Simulation summary

Q: What does HSE06 give for BeCrP2O7 (space group P2_1, No. 4) (temperature: 600)?
A: The fraction of the scattering of heat-carrying phonons arising from four-phonon (4ph) processes in an HSE06 Boltzmann transport calculation at 600 K is 37.9 % and the phonon MFP at 50% of cumulative κL at 600 K from the HSE06 Boltzmann transport equation is 13.5 nm.

Task: estimate the HSE06 result for VSiO3 (space group R-3, No. 148) (temperature: 600).
Answer: fraction of the scattering of heat-carrying phonons arising from four-phonon (4ph) processes in an HSE06 Boltzmann transport calculation at 600 K 3.6 % and phonon MFP at 50% of cumulative κL at 600 K from the HSE06 Boltzmann transport equation 26.8 nm